Simulation summary

We ran PBEsol + dilute-defect thermodynamics on an osmium-site vacancy in OsSi in Pm-3m (remark: not checked against measurements) and found that its effective defect formation energy in the stoichiometric compound at low temperature is 1.15 eV.

When the gas-phase reaction Ni(EtCp)2 → Ni(cyclo[C(CH2)CHCHCHCH])(EtCp) + CH3 is calculated with PBE0-D3(BJ) (remark: not checked against measurements), the 298 K enthalpy of reaction is 290.2 kJ/mol and the reaction entropy change, ΔSr, at 298 K and 1 bar is 161 J/(mol K).

When CH₂NCCH adsorbed on the Ru(10-11) surface is calculated with optB88-vdW//rev-vdW-DF2 (remark: the same calculation in rev-vdW-DF2 missed its lab check on binding energies), the harmonic Gibbs free energy of adsorption at 10 Pa and 200 °C is -2.89 eV, the harmonic Gibbs free energy of adsorption at 10 Pa and 300 °C is -2.59 eV and the harmonic Gibbs free energy of adsorption at 10 Pa and 400 °C is -2.28 eV.

When an As atom (bonded to 4 W of the surface) of reacted AsH3 (split into As (on W) and 3 × H (on W)) on bare W(110) (coverage 0.88 per nm²) is calculated with r2SCAN ΔSCF on r2SCAN+rVV10 geometries (remark: not checked against measurements; other products may be lower), the As 3d5/2 chemical shift from arsenic bonded to 3 H in the free AsH₃ molecule, vacuum-referenced by adding the adsorbate-free surface's work function is -3.84 eV, the initial-state As 3d5/2 binding energy shift (vs. As bound to 3 H in gaseous AsH₃, work function of the adsorbate-free surface added) is 0.32 eV and the screening contribution to the As 3d5/2 binding energy shift with respect to As bound to 3 H in gaseous AsH₃, with the work function of the adsorbate-free surface added is -4.16 eV.

When an O atom (bonded to Mo, and to Al and Ru of the surface) of intact adsorbed MoO2Cl2 on pristine RuAl(110) (coverage 1.00 per nm²) is calculated with PBEsol ΔSCF on r2SCAN+rVV10 geometries (remark: its lab check passed, but had no case like this; partly dissociated, with a bond stretched by over 18%; at best metastable, as a reacted form is lower), the O 1s XPS peak position on a Fermi-referenced binding-energy scale calibrated with one measured line is 530.39 eV.

When the etch step (*O)SiF3 + HCl(g) → *OH + SiClF3(g) (HCl breaking the last Si-O back bond; once the site has reacted with 2 HF) on OH-covered amorphous SiO₂ (4.1 nm⁻²) (at a site where one Si atom starts bonded to F at 1.56, F at 1.57, F at 1.57, O at 1.60 Å, 1.45 nm² cell) is calculated with r2SCAN+rVV10 (remark: one patch of a glass that a learned potential made; one site of one small amorphous model; the surface is metastable, as it has a lower form), the r(Si-Cl) at the TS, bond formed is 2.59 Å, the r(O-H) at the TS, bond formed is 1.07 Å, the interatomic Cl-H distance in the activated complex (bond cleaved by the reaction) is 1.75 Å, the interatomic Si-O distance in the activated complex (bond cleaved by the reaction) is 1.72 Å and the lower bound on the barrier's imaginary frequency along the reaction coordinate at the transition state is 211 cm⁻¹.

We ran LAK on r2SCAN geometries on a Ga atom (neighbours O at 1.82, 1.83, 1.87 and 1.91 Å; nearest metal Zn at 3.02 Å; 5.03 Å from the defect) at an O vacancy (charge +1; the missing O was bonded to 1 Ga and 2 Zn; nearest metals Ga at 1.7 Å, Zn at 1.9 Å, Zn at 2.3 Å, Ga at 3.0 Å and Ga at 3.5 Å) in gallium zinc oxide (amorphous, 1 Ga per 2 Zn) (remark: not checked against measurements; a learned potential made the glass; the isotropic part lacks core polarization; this form is never the stable one in HSE06) and found that its ⁶⁹Ga isotropic hyperfine coupling constant is 39.1 MHz, its principal value of A(⁶⁹Ga) with the smallest magnitude is 37.2 MHz, its gallium-69 principal hyperfine parameter A of intermediate magnitude is 37.3 MHz and its largest-magnitude principal component of the gallium-69 hyperfine interaction is 42.7 MHz.

We ran rev-vdW-DF2 on the band of the umbrella of CH3 bonded to C (3 modes per cell) at the reacting site after the step Si-H* + Hf(NEtMe)4 → Si-Hf(NEtMe)3* + HNEtMe on hydrogen-terminated silicon (111) with one hydrogen atom on every surface atom (1.2 nm² cell) (remark: not checked against measurements; the product may have lower forms) and found that its integrated IR absorption intensity per cell, polarised along the surface normal is 0.4 km/mol.

When Si0.5Ge0.5(100), with OH on each dimer's Si and H on its Ge, on alternate sides of the row, after replacing 3.3 OH per nm² by F (1.23 nm² cell) is calculated with r2SCAN+rVV10 (remark: one random arrangement of the alloy), the mean Bader charge of added F bonded to 1 Si is -0.88 e and the average F–Si bond length of added F bonded to 1 Si is 1.609 Å.

We ran LAK on r2SCAN geometries on an O atom (bonded to 1 Ga and 2 Zn; 3.10 Å from the defect) at an O vacancy holding one H (charge +1; as H on metal; the missing O was bonded to 1 Ga and 2 Zn; nearest metals Ga at 1.9 Å, Zn at 2.0 Å, Zn at 2.6 Å, Zn at 2.8 Å and Zn at 2.9 Å) in gallium zinc oxide (amorphous, 1 Ga per 5 Zn) (remark: such values missed their lab check; a learned potential made the glass; includes a lasting rearrangement of the glass; the sign means little, as η is near 1) and found that its ¹⁷O NMR quadrupolar coupling parameter C_Q is -3.65 MHz.

When an O atom (neighbours Ga at 1.87 Å (which has 4 O), Ga at 1.92 Å (5 O), In at 2.09 Å (5 O); 2.91 Å from the defect) at an O vacancy (charge 0; the missing O was bonded to 2 In and 1 Ga; nearest metals In at 1.4 Å, Ga at 1.7 Å, In at 2.2 Å, Ga at 3.7 Å and Ga at 3.7 Å) in InGaZnO₄ in the amorphous state is calculated with r²SCAN (remark: such values missed their lab check; a learned potential made the glass), the ¹⁷O NMR quadrupolar coupling parameter C_Q is 4.36 MHz and the asymmetry ηQ of the quadrupole coupling tensor is 0.20.

When one impact of a neutral 5 eV Ar atom on graphite(0001) surface (incident at 45° from the normal, on a line that passes 1.42 Å from C at the top and 0.43 Å from C at the top, slab at 0 K, depths below the host's highest atom, negative above it) is calculated with r2SCAN molecular dynamics (remark: one trajectory, not a mean), the distance of the incident particle from the nearest target atom 1.3 fs into the simulation is 3.50 Å, the distance of the incident particle from the nearest target atom 15.6 fs into the simulation is 2.92 Å, the distance of the incident particle from the nearest target atom 28.6 fs into the simulation is 2.47 Å, the distance of the incident particle from the nearest target atom 44.2 fs into the simulation is 2.35 Å, the distance of the incident particle from the nearest target atom 62.4 fs into the simulation is 2.55 Å and the distance of the incident particle from the nearest target atom 80.6 fs into the simulation is 2.84 Å.

When an extra ruthenium atom in fluorosilicate glass (SiOF) with F content of 7% (mean over cells' lowest sites) is calculated with DD-PBE0 on r2SCAN geometries (remark: not checked against measurements; the glass is a bond-switching model), the (2+/3+) CTL above the VBM is 0.58 eV, the (+/2+) CTL above the VBM is 4.17 eV, the (0/+) CTL above the VBM is 7.41 eV and the (-/0) CTL above the VBM is 7.97 eV.

We ran r2SCAN+rVV10 on a slab model of the orthorhombic Pca21 HfO₂ (111) surface (free-standing, 5 cation layers) (polar axis c, at +3% biaxial strain, with 1 × (OH⁻ added on the positive face and H⁺ added on the negative face) per 48 Å² cell) (remark: not checked against measurements; sensitive to the arrangement of H; the k-mesh can miss a band edge) and found that its ionization energy at the positive polar face is 6.91 eV, its ionization potential of the negatively polarized surface is 6.04 eV, its P+ surface electron affinity is 2.37 eV, its Eea (negatively polarised face) is 1.49 eV and its computed bandgap energy (counting any surface states) is 4.55 eV.

When a 4-atom Bi cluster on monolayer h-BN (lowest heaped or upright form) is calculated with r2SCAN+rVV10, the d_min(Bi-Bi) in the cluster is 2.98 Å, the minimum distance to surface N atoms is 3.69 Å, the Bader net charge on the supported cluster (positive = electron-deficient) is 0.06 e, the Hirshfeld-partitioned net spin moment on the supported cluster is 0.0 μB and the adhesion energy relative to the free cluster frozen in its supported geometry (positive = bound) is 0.53 eV.

We ran GGA-PBEsol on polar orthorhombic (Pca21) ZrO2 with Ti on 3.12% of the cation sites (stress-free, one quasi-random Zr31TiO64 cell, single domain, axis 1 the long one and 3 along the polarization as counted from fluorite) (remark: not checked against measurements) and found that its e33 piezoelectric coefficient is -1.73 C m⁻², its e31 piezoelectric coefficient is -2.03 C m⁻², its e32 piezoelectric coefficient is -2.05 C m⁻², its e15 piezoelectric coefficient is -0.37 C m⁻² and its e24 piezoelectric coefficient is 0.77 C m⁻².

We ran r2SCAN+rVV10 on HfI₄ adsorbed at the bare (101) facet of anatase-phase TiO₂ (coverage 0.86 per nm², intact) (remark: not checked against measurements) and found that its Ead (negative values indicate attraction to the surface) is -2.52 eV.

When the reaction O-[C4H12NSi]* + MoO2Cl2 → O-MoOCl2(O[C4H12NSi])* at a full inhibitor layer of bis(dimethylamino)dimethylsilane (bound by SiMe2(NMe2)2 + H* → SiC4H12N* + C2H7N; 1.8 per nm²), less one molecule per cell, on amorphous Al₂O₃ with 7.2×10¹⁴ OH/cm² (1.11 nm² cell) is calculated with r2SCAN+rVV10 (remark: not checked against measurements; an unconfirmed saddle; one patch of a glass that a learned potential made; other bonds change too; the slab has a lower form), the transition-state energy relative to the separated reactants is -0.29 eV and the barrier height measured from the adsorbed state is 1.16 eV.

We ran HSE06 on r2SCAN geometries on a Ga atom (neighbours O at 1.87, 1.94, 2.00, 2.00 and 2.03 Å; nearest metal Ga at 2.95 Å; 1.85 Å from the defect) at an O vacancy (charge +1; the missing O was bonded to 3 Ga; nearest metals Ga at 1.8 Å, Ga at 1.9 Å, Ga at 2.1 Å, Zn at 2.7 Å and Ga at 3.6 Å) in In-Ga-Zn oxide (amorphous, 1:2:1 metal atomic ratio) (remark: a learned potential made the glass; this form is never the stable one in HSE06) and found that its atomic s spin population ρs in the PAW sphere is 0.003 electrons, its p-orbital spin population in the atom's PAW sphere is 0.010 electrons and its d-orbital spin population in the atom's PAW sphere is 0.009 electrons.

When the reaction Rh(cod)(Cp)* → Rh(cyclo[CCHCHCHCH])(cod)* + H* on Rh(111) precovered with 5.1 H per nm² (1.57 nm² cell, cod: 1,5-cyclooctadiene) is calculated with RPBE//rev-vdW-DF2 (remark: the barrier may be too high, as the path starts above the reactants' lowest state), the TS energy shift, covered minus clean surface, gas-referenced is 0.07 eV.

When the complex formed by a boron atom occupying a gallium lattice site and a magnesium atom occupying a gallium lattice site in hexagonal GaN (charge -1) is calculated with r²SCAN (remark: such values missed their lab check), the N 1s EB(defective) − EB(pristine) in the initial-state picture for an atom 1.0 Å from the defect centre is -0.93 eV, the ΔEB(N 1s) relative to the perfect crystal (initial state, mean of 2 atoms 2.3 Å from the defect centre) is -0.18 eV, the initial-state ΔEB(N 1s), defective minus perfect crystal, for a single atom 2.6 Å from the defect centre (lower signed value of 2 site types there) is -1.20 eV, the N 1s BE shift vs. defect-free bulk in the initial-state approximation (single atom 2.6 Å from the defect centre, higher-valued of 2 environments at this distance) is -1.14 eV, the N 1s EB(defective) − EB(pristine) in the initial-state picture for an atom 3.1 Å from the defect centre is -0.15 eV and the N 1s EB(defective) − EB(pristine) in the initial-state picture for an atom 3.5 Å from the defect centre is -1.06 eV.

We ran r²SCAN on interstitial H in non-crystalline In-Zn oxide of metal ratio In:Zn = 5:1 (charge -1, as a hydroxyl whose O is bonded to In at 2.18 Å, In at 2.42 Å, In at 2.46 Å, with the next O 1.86 Å from H) (remark: a learned potential made the glass; this method's wavenumbers just missed their lab check) and found that its O-H stretching mode frequency (harmonic) is 3506 cm⁻¹, its r(O–H) is 0.976 Å and its q_Bader(H) is 0.57 e.

We ran PBE0-D3(BJ) on the gas-phase reaction SnCl4(OH2) → SnCl4 + H2O (remark: not checked against measurements) and found that its BDE_298 is 25.4 kJ/mol and its ΔS(298 K, 1 bar) for the reaction is 117 J/(mol K).

We ran B3LYP-D4/C-PCM on the second transition state in the aqueous cleavage of the Y-O bond of Y(OH)2(H2O)-OSi(OH)3 (a cluster model of a silicate of Y) by HF (3 further explicit waters, etchant at 1 mol/L, a path on which the metal first binds the new group; at this point: 2 H transfers) and found that its length of the Y–O bond to the leaving group is 2.464 Å and its imaginary frequency magnitude is 852 cm⁻¹.

When the gas-phase dissociative ionization e⁻ + Be(OH) → Be + OH⁺ + 2 e⁻ is calculated with ωB97M-V//ωB97X-D3(BJ) (remark: not checked against measurements), the thermochemical threshold Eth(0 K) is 17.43 eV.

We ran DD-PBE0 + transition-state theory with r2SCAN prefactors on interstitial H in non-crystalline In-Zn oxide of metal ratio In:Zn = 1:1 (mean over samples) (remark: a learned potential made the glass; the activation energy is too high, to judge by measurements) and found that its activation energy for defect diffusion (charge +1, 100–400 °C) is 1.16 eV.

We ran GGA-PBEsol on a 6-atom Mo cluster on bare β-Mo₂N(001) (unreacted with the surface) (remark: the same calculation in r2SCAN+rVV10 missed its lab check) and found that its energy of the heaped or upright form less the flat-lying form is 0.36 eV.

When the gas-phase reaction SiI3OC(CH3)(CHC(CH3)(O)) → CH3CCC(CH3)O + SiI3OH is calculated with r2SCAN+rVV10//PBE0-D3(BJ) (remark: the same calculation in ωB97M-V missed its lab check on main-group barriers), the activation enthalpy at 298 K (one step) is 301.3 kJ/mol.

When the homogeneous gas-phase protolytic reaction between SiCl₄ and H₂O₂ producing SiCl₃OOH and HCl is calculated with ωB97M-V//ωB97X-D3(BJ) (remark: this method missed its lab check on activation energies), the enthalpy barrier at 298 K with respect to the free reactants on the singlet potential energy surface is 97.7 kJ/mol.

When an O atom (bonded to C, and to Si of the surface) of intact adsorbed HCOOH on CoSi₂(111) (bare, Si-Co-Si termination) (coverage 0.91 per nm²) is calculated with RPBE ΔSCF on r2SCAN+rVV10 geometries (remark: its lab check passed, but had no case like this; at best metastable, as a reacted form is lower), the O 1s XPS peak position on a Fermi-referenced binding-energy scale calibrated with one measured line is 532.98 eV.

We ran optB88-vdW//rev-vdW-DF2 on SiH₃SiH₂ adsorbed on Si-terminated IrSi(011) (axes b < a < c) (remark: the same calculation in rev-vdW-DF2 missed its lab check; an adsorbate has partly split) and found that its E_form using SiH₄ gas and H₂ gas as references is -1.83 eV.

When an ordered monolayer of the carboxylic acid C13H26O2 (R-COOH → RCOO* + ½ H2, R = dodecyl) on (111) face of bare gold (5.49 molecules per nm², 2 per cell) is calculated with rev-vdW-DF2 (remark: without the herringbone reconstruction), the no. of gauche bonds in tails is 0 per cell, the average number of bonds to the surface is 2 per molecule and the average O(molecule)–Au(surface) bond distance is 2.23 Å.